Computed values

With RPBE on rescaled rev-vdW-DF2 geometries, we obtain for inward diffusion of O at the Ni/Si-terminated NiSi(010) surface (axes b < a < c, the most weakly bound atom of an adsorbed layer of 5.2 O atoms/nm² (3 per cell), with the others left on the surface, from its most stable site up to 2.15 Å deep to that 2.15 to 4.3 Å deep) (remark: not checked against measurements; a whole plane shifted sideways, so it may depend on the slab's size; metastable, as a structure with a displaced host atom lies lower; the saddle leads to a state with a displaced host atom; not the effective barrier, as the route passes a lower minimum that would trap the atom) a transition-state energy relative to the initial state, excluding zero-point energy of 1.63 eV.
Calculations on outward diffusion of P at the Si-terminated C49-TiSi2(021) surface (axes a < c < b, 1.2 P atoms/nm², from its most stable site up to 2.37 Å deep to that on the surface) with BEEF-vdW on rescaled rev-vdW-DF2 geometries (remark: not checked against measurements; the real surface would probably be partly covered by its own adatoms; a host atom moved far off its site; metastable, as a structure with a displaced host atom lies over 1 eV lower; the saddle leads to a state with a displaced host atom; not the effective barrier, as the route passes a lower minimum that would trap the atom) yield a transition-state energy relative to the initial state, excluding zero-point energy of 0.05 eV.
With rev-vdW-DF2, we obtain for fluorine in-diffusion at Ru(10-11) (F areal density 1.5 nm⁻², from the energetically preferred site in the top 2.15 Å to that 2.15–4.3 Å below the surface) (remark: not checked against measurements; the saddle leads to a state with a displaced host atom; not the effective barrier, as the route passes a lower minimum that would trap the atom) a transition-state energy relative to the initial state, excluding zero-point energy of 0.24 eV.
With r2SCAN+rVV10 on rescaled rev-vdW-DF2 geometries, we obtain for inward diffusion of O at the Pd(111) surface (the most weakly bound atom of an adsorbed layer of 15.1 O atoms/nm² (9 per cell), with the others left on the surface, from its most stable site on the surface to that up to 2.15 Å deep) (remark: not checked against measurements; metastable, as a structure with a displaced host atom lies over 1 eV lower; the highest saddle may be that of a move along the surface; the saddle leads to a state with a displaced host atom; not the effective barrier, as the route passes a lower minimum that would trap the atom) a transition-state energy relative to the initial state, excluding zero-point energy of 0.60 eV.
With rev-vdW-DF2, we obtain for inward migration of boron at the Co/Si-terminated (100) surface of CoSi (B areal density 1.3 nm⁻², from the energetically preferred site in the top 2.15 Å to that 2.15–4.3 Å below the surface) (remark: not checked against measurements; a host atom moved far off its site; metastable, as a structure with a displaced host atom lies lower; the saddle leads to a state with a displaced host atom; not the effective barrier, as the route passes a lower minimum that would trap the atom) a transition-state energy relative to the initial state, excluding zero-point energy of 0.77 eV.
With RPBE on rescaled rev-vdW-DF2 geometries, we obtain for outward S transport at the MnP-type RhSi(011) surface terminated by Si (b < a < c setting, S coverage 1.3 nm⁻², lowest-energy site ≤ 2.15 Å deep → lowest-energy surface site) (remark: not checked against measurements; metastable, as a structure with a displaced host atom lies over 1 eV lower; the saddle leads to a state with a displaced host atom; not the effective barrier, as the route passes a lower minimum that would trap the atom) a transition-state energy relative to the initial state, excluding zero-point energy of 0.15 eV.
With r2SCAN+rVV10 on rescaled rev-vdW-DF2 geometries, we obtain for O out-diffusion at the W(110) surface (6 O adatoms per cell (10.5 per nm²), the least tightly bound one going from its lowest-energy absorbed state 2.15–4.3 Å deep to the lowest-energy one up to 2.15 Å deep, the rest staying on the surface) (remark: not checked against measurements; not the effective barrier, as the route passes a lower minimum that would trap the atom) a transition-state energy relative to the initial state, excluding zero-point energy of 0.69 eV.
Calculations on near-surface S diffusion into the Sc-terminated ScSi(010) slab (axes c < a < b, 1.7 S atoms/nm², from its most stable site up to 2.15 Å deep to that 2.15 to 4.3 Å deep) with BEEF-vdW on rescaled rev-vdW-DF2 geometries (remark: not checked against measurements; run without spin, though it may be magnetic; metastable, as a structure with a displaced host atom lies over 1 eV lower; a whole plane shifted sideways, so it may depend on the slab's size; a lower route may have been missed; the saddle leads to a state with a displaced host atom; not the effective barrier, as the route passes a lower minimum that would trap the atom) yield a transition-state energy relative to the initial state, excluding zero-point energy of 0.02 eV.
Calculations on hydrogen diffusion from below toward the θ-CuAl₂(001) surface with Al termination (7 H adatoms per cell (9.6 per nm²), the least tightly bound one going from its lowest-energy absorbed state 2.15–5 Å deep to the lowest-energy one up to 2.15 Å deep, the rest staying on the surface) with RPBE on rescaled rev-vdW-DF2 geometries (remark: not checked against measurements; a lower minimum on the inner side makes the barrier from there higher; the saddle leads to a state with another adatom moved; not the effective barrier, as the route passes a lower minimum that would trap the atom) yield a transition-state energy relative to the initial state, excluding zero-point energy of 0.33 eV.
Calculations on near-surface outward diffusion of atomic P in the Si-terminated PtSi(011) slab (axis setting b < a < c, 1.3 P atoms nm⁻², from the most stable site in the 2.37–4.73 Å depth window to that in the 0–2.37 Å window) with r2SCAN+rVV10 on rescaled rev-vdW-DF2 geometries (remark: not checked against measurements; metastable, as a structure with a displaced host atom lies lower; the saddle leads to a state with a displaced host atom; not the effective barrier, as the route passes a lower minimum that would trap the atom) yield a transition-state energy relative to the initial state, excluding zero-point energy of 1.22 eV.
Calculations on outward O diffusion at the Ru/Si-terminated (110) facet of CsCl-type RuSi (O coverage 9.6 atoms/nm² (7 per cell), most weakly bound atom moving from its most stable subsurface site (depth ≤ 2.15 Å) to its most stable surface site, the rest staying adsorbed) with r2SCAN+rVV10 on rescaled rev-vdW-DF2 geometries (remark: not checked against measurements; the layer reconstructs the surface, and other reconstructions may be lower; a whole plane shifted sideways, so it may depend on the slab's size; metastable, as a structure with another adatom moved lies lower; the saddle leads to a state with another adatom moved; not the effective barrier, as the route passes a lower minimum that would trap the atom) yield a transition-state energy relative to the initial state, excluding zero-point energy of 0.33 eV.